First-principles data

PBEsol on HSE06 geometries predicts that Ti on the Si site complexed with a N-site vacancy (Ti_Si–V_N) in beta-trisilicon tetranitride in P63/m, No. 176 (defect charge 0, S = 1/2, N position (3 × Si, d_avg = 1.73 Å), ~Cs point symmetry) has a total nitrogen spin population of 0.20 electrons, a total silicon spin population of 0.27 electrons and a total titanium spin population of 0.53 electrons.